First-principles data

Compound & Symmetry & Case & Method & Remark & Result \\
\hline
N$_{2}$H$_{4}$ on CO/Rh(111) at a precoverage of 9.9 CO/nm² & - & simulation cell of 1.01 nm² in the surface plane & optB88-vdW//rev-vdW-DF2 & the same calculation in rev-vdW-DF2 missed its lab check on clean surfaces & adsorption energy ΔE$_{ads}$ (exothermic negative) -1.93 eV; adsorption energy difference from the bare surface (positive if weaker) -0.40 eV \\
(100) facet of LiF & - & reaction Li* + F* + Hacnac(g) → Li vacancy + Li(acnac)(g) + HF(g) (acnac = 4-iminopent-2-en-2-olate) at a top Li atom (originally bonded to 5 F), lateral cell area of 1.18 nm² & r2SCAN+rVV10 & this method missed its lab check on which materials etch & net reaction energy per atom removed 3.88 eV \\
cubic Sc2O3 & Ia-3 & N on O's site, charge -1, C1 symmetry, local vibrational mode: the only one & r²SCAN & its lab check passed, but had no case like this; may lie within the host's longitudinal optical band & isotopic shift in harmonic frequency on replacing the defect's ¹⁴N with ¹⁵N -13.8 cm⁻¹ \\
clean Ru(0001) & - & band of the scissor of CH2 bonded to three Ru (one mode per cell) at the reacting site after the step Me* → CH2* + H* (earlier: Me is adsorbed alone), lateral cell size 1.0 nm² & r2SCAN+rVV10 & not checked against measurements; the product may have lower forms & IR intensity per cell from the dynamic dipole normal to the surface 4.1 km/mol \\
cubic BN (F-43m) doped with Si on 1.56% of the B sites (1.3×10²¹ cm⁻³) & - & periodic dopants in charge state q = 0, undoped lattice parameters from r2SCAN, w/o SOC & HSE06 on r2SCAN geometries & this method missed its lab check & theoretical bandgap shift of the undoped host with the same number of added electrons and a uniform compensating background -0.063 eV; electron optical mass in the jellium-doped pure host at equal carrier density 0.400 m0; intraband plasma frequency of the pure host at equal electron doping with a homogeneous neutralizing background 2.14 eV \\
zinc-blende aluminum arsenide & F$\bar{4}$3m, cubic & Mn interstitial ($\mathrm{Mn_{i}}$) & r2SCAN with HSE06 band edges & a lower state may be missing; less sure for a partly filled d or f shell & (+1/+2) charge transition level above the VBM 1.33 eV; (+1/+2) charge transition level below the CBM 0.75 eV; (0/+1) charge transition level above the VBM 1.78 eV; (0/+1) charge transition level below the CBM 0.31 eV \\
WSi2 & I4/mmm & W vacancy & r²SCAN & - & Ω$_{rel}$ (supercell size: 300 sites) -3.2 Å^3 \\
rutile SnO2 & P42/mnm & Re on Sn's site, in its lowest form at each charge & DD-r2SCAN & not checked against measurements & relaxation volume in charge state +2 with the Fermi level at the valence band maximum -4.8 Å^3; Ω$_{rel}$ for q = +2 with E$_{F}$ at the conduction-band minimum 12.5 Å^3 \\
clean Co(0001) & - & surface Co atom (bonded to 9 Co, and to Ti of the adsorbate; 0.2 Å below the adsorbate-free surface's top heavy atom) beside intact adsorbed TiCl4, surface coverage 1.19 nm⁻² & r2SCAN+rVV10 & - & length of the shortest cobalt–cobalt bond 2.29 Å; longest Co–Co bond length 2.52 Å; Co–Ti(ads) bond length 2.13 Å \\
zinc-blende gallium arsenide & F$\bar{4}$3m, cubic & Te-Cu pair (TeAs–CuGa), charge -1, atom: Te with 1 Cu at 2.56 Å and 3 Ga at 2.64 Å, part of the defect & r2SCAN ΔSCF & such values missed their lab check, which had only other elements; one k-point can split like atoms by about 0.3 eV & Te 3d XPS chemical shift vs. Te on the As site (q = +1) -0.76 eV; initial-state term of ΔE$_{B}$(Te 3d) (reference: Te on the As site, defect charge +1) -0.79 eV; final-state relaxation contribution to the Te 3d BE shift (reference: Te on the As sublattice at charge +1) 0.03 eV \\
vdW heterojunction of 1L CdCl$_{2}$ on 1L HfSe$_{2}$ with antiparallel AbC-BaC stacking order & - & site letters run upward, cations lowercase and anions uppercase, layers constrained to equal in-plane lattice constants & HSE06 on r2SCAN+rVV10 geometries & not checked against measurements & Γ-point valence band edge referenced to the upper vacuum level -6.117 eV; fraction of the VBM state localized on layer 1 from the bottom 100 %; fraction of the VBM state localized on layer 2 from the bottom 0.00 %; conduction band minimum at M relative to the top vacuum level -4.758 eV; layer 1 character of the conduction-band minimum (bottom layer = 1) 100 %; layer 2 character of the conduction-band minimum (bottom layer = 1) 0.00 % \\
bare anatase TiO2(101) & - & C atom (bonded to 3 H and Al; one of 2 alike) of intact adsorbed AlMe3, coverage 0.86 per nm² & r2SCAN+rVV10 & - & min. C-H bond distance 1.09 Å; distance from C to its farthest bonded H neighbor 1.10 Å; C-Al bond distance 1.95 Å; height h above the top non-H atom of the adsorbate-free slab 2.7 Å \\
Ir (iridium) & Fm$\bar{3}$m, cubic & decohesion at a (111) layer of yttrium atoms substituting for iridium, Y areal density 3.91 nm⁻², i.e. 1 per 4 in-plane primitive cells, uncharged cell, interlayer spacing 2.22 Å at the cut & RPBE on rescaled r2SCAN geometries & the same calculation in r2SCAN missed its lab check & segregation energy per Y atom from the bulk to the relaxed fracture surface (negative for an embrittler) -1.62 eV; relative change in relaxed work of separation with respect to the pure crystal -23.9 % \\
fluorinated monoclinic ZrO$_{2}$(001) with 7.5 bridging F per nm² & - & recoil ejection of O from the surface, momentum imparted along the outward normal to O lying 1.75 Å below the uppermost atom and held to the surface by 3 O-Zr bonds, 1.07 nm² surface cell at 0 K & r2SCAN molecular dynamics & not checked against measurements & estimated outward kinetic energy of the ejected O atom after a recoil of 12.27 eV 0.33 eV; estimated outward kinetic energy of the ejected O atom after a recoil of 13.79 eV 2.32 eV \\
a-WO$_{3}$ & - & reaction W-O + HCl → W-Cl + H-O of one molecule with one W-O bond, at one 1.7 Å bond picked for a low transition state, with the attacked W bonded to 4 O, and the leaving O to 1 W, before the molecule comes & r2SCAN+rVV10 & a learned potential made the glass; its cells are open ones, with large voids & QTAIM charge of the attacked W center 2.91 e; Bader charge on the leaving O atom -0.82 e \\
InGaZnO4 & P2/m & N on O's site next to Si on Ga's site, with its cations ordered, on the O site with 2 Ga + 2 Zn neighbours at a mean 2.03 Å, net spin 0 μB at charge +2 and 1 μB at charge +1, in a metastable form at charge +2 & DD-r2SCAN & a lower electronic state was found; one vibration describes it poorly; from an extrapolated curve; such values missed their lab check & mean number of phonons emitted (Huang–Rhys factor) on relaxing in charge state +1 from the charge +2 geometry 140 \\
gas-phase protolysis Cu(iPr-amd) + HCl → CuCl + HiPr-amd & - & HiPr-amd: N,N'-diisopropylacetamidine, iPr-amd: N,N'-diisopropylacetamidinate & ωB97X-D3(BJ) & - & Δ$_{r}$S(298 K, 1 bar) 21.5 J/(mol K) \\
F at the Σ7 (321)[-111] symmetric tilt grain boundary in fcc Cu & - & one solute atom per 0.96 nm² & RPBE & the same calculation in r2SCAN missed its lab check & ΔE$_{seg}$ for the most stable segregation site, bulk Cu substitutional reference (negative = attractive) -0.88 eV \\
monolayer MoTe$_{2}$ with an adsorbed Ru_5 cluster & - & most stable cluster geometry obtained, surface reaction not included & r2SCAN+rVV10 & this method missed its lab check; an atom lies within the surface; includes the cost of raising sunken adatoms to the surface; rests on an intact structure that is metastable against reacting with the surface & E$_{b}$/n relative to isolated adatoms (positive = attractive) -0.26 eV; adatom detachment energy (one atom, final state an isolated adatom) 0.12 eV \\
(2×1)-reconstructed Si(100) surface with each dimer capped by one OH and one H and all OH on the same side of the row & - & band of the symmetric Hf-Cl stretch of Cl bonded to Hf (mixed with the motion of the slab's own bonds; one mode per cell) at the reacting site after the step O-H* + O-HfCl3* → (O)2HfCl2* + HCl (earlier: HfCl4 binds at O-H and loses Cl as HCl), lateral cell size 1.2 nm² & GGA-PBEsol & the product may have lower forms & average length of the stretching bonds 2.327 Å \\
Ga vacancy near the interface between Al$_{2}$O$_{3}$ and As-terminated In$_{0.5}$Ga$_{0.5}$As(001) & - & 5.4 Å deep in In$_{0.5}$Ga$_{0.5}$As, measured from interface 1 (upper As-terminated (001) face of In$_{0.5}$Ga$_{0.5}$As against Al$_{2}$O$_{3}$), 4 As neighbours & HSE & one site in one model & integrated spin density in charge state -3 0.00 μB; nearest As–As spacing across the vacancy for q = -3 3.44 Å \\
amorphous Ga-Zn-O with Ga:Zn = 1:1 & - & Zn atom (bonded to 4 O at 1.95 to 2.01 Å) (the lower in coupling of 2 such), quenched sample no. 4, free of defects & HSE06 on r2SCAN geometries & such values missed their lab check; a learned potential made the glass; the sign means little, as η is near 1 & zinc-67 quadrupolar coupling C_Q -13.5 MHz \\
MoOCl$_{3}$(g) + (CH$_{3}$)$_{3}$CNH$_{2}$(g) → MoO((CH$_{3}$)$_{3}$CNH)Cl$_{2}$(g) + HCl(g) & - & - & ωB97X-D3(BJ) & - & interatomic distance R(Mo-N) of the newly created bond in the first product 1.89 Å; Mayer bond index for the Mo-N bond formed in the first product 1.16; Hirshfeld charge of Mo in the first product 0.74 e; new H–Cl bond length in the second product 1.28 Å; Mayer bond order (MBO) of the newly formed H–Cl bond in the second product 0.99 \\
Mn_4 adsorbed on pristine β-Si$_{3}$N$_{4}$(0001) & - & most stable cluster geometry obtained, surface reaction not included & rev-vdW-DF2 & the same calculation in r2SCAN+rVV10 missed its lab check; its magnetic state differs between methods; the surface is metastable, as it has a lower form; the flat form isn't level & E$_{b}$/n relative to isolated adatoms (positive = attractive) -0.39 eV; cohesive energy per atom of the adsorbed cluster, including its bonding to the surface, vs. free atoms (positive = bound) 3.87 eV; dissociation energy into adsorbed 2-atom and 2-atom clusters 0.64 eV \\